Li3Y2ScS3Te3 (space group P31m); AM05; harmonic average of the effective mass of holes over crystal directions: 0.353 m_0
Ti₂PtNiGe₂ (space group No. 115); PBEsol; harmonic average of the effective mass of holes over crystal directions: 0.725 m_0; modulus of rigidity (Hill average): 75.56 GPa; aggregate Young's modulus Y (VRH): 196.3 GPa; elastic constant C11: 266.1 GPa; elastic constant C12: 85.22 GPa
YInGaAlAs₄ (space group No. 6); r2SCAN; harmonic average of the effective mass of holes over crystal directions: 0.794 m_0
Pb₄SnSe₂Te₃ (space group No. 160); PBEsol (remark: doubtful: the gap is so narrow that the bands may be inverted); harmonic average of the effective mass of holes over crystal directions: 0.109 m_0
Cu₂HgSnS₂Se₂ (space group No. 42); HISS; harmonic average of the effective mass of holes over crystal directions: 0.974 m_0
ordered GaP₀.₂As₀.₈ (space group No. 82); MGGAC; harmonic average of the effective mass of holes over crystal directions: 0.214 m_0
Sc₂GaAlN₄ (space group No. 123); PBEsol; harmonic average of the effective mass of holes over crystal directions: 0.260 m_0; modulus of rigidity (Hill average): 159.7 GPa; aggregate Young's modulus Y (VRH): 384.8 GPa; elastic constant C11: 462.5 GPa; elastic constant C12: 66.54 GPa
BeCdSSe (space group No. 26); PBEsol; harmonic average of the effective mass of holes over crystal directions: 0.422 m_0; modulus of rigidity (Hill average): 28.53 GPa; aggregate Young's modulus Y (VRH): 75.23 GPa; polycrystalline Poisson's ratio ν (Hill average): 0.318; aggregate compressional wave velocity VP: 4.748 km/s
Cd₄BeSeTe₄ (space group No. 119); r2SCAN; harmonic average of the effective mass of holes over crystal directions: 0.249 m_0
Bi₄As₂Se₃ (space group No. 164); mTASK; harmonic average of the effective mass of holes over crystal directions: 0.672 m_0
TiSi₄C₅ (space group No. 119); PBEsol (remark: doubtful); harmonic average of the effective mass of holes over crystal directions: 0.620 m_0
CdInGaSe₂Te₂ (space group No. 5); SOGGA11; harmonic average of the effective mass of holes over crystal directions: 0.385 m_0
BaSrLa₄Mg₂O₁₀ (space group No. 97); TASK (remark: doubtful); harmonic average of the effective mass of holes over crystal directions: 1.139 m_0
CsK₂YNb₂O₈ (space group No. 164); PBEsol (remark: doubtful); harmonic average of the effective mass of holes over crystal directions: 3.802 m_0
SrCa₄Bi₂O₂ (space group No. 25); PBEsol; harmonic average of the effective mass of holes over crystal directions: 0.168 m_0; modulus of rigidity (Hill average): 31.76 GPa; aggregate Young's modulus Y (VRH): 79.25 GPa; highest phonon frequency at q = 0 for the cell used in the calculation: 420.6 cm⁻¹; mixing enthalpy with respect to P4/mmm Sr₅Bi₂O₂ and P4/mmm Ca₅Bi₂O₂: 9.493 meV/atom; polycrystalline Poisson's ratio ν (Hill average): 0.248
RbNaSb2S4 (space group C2); SG4; harmonic average of the effective mass of holes over crystal directions: 0.806 m_0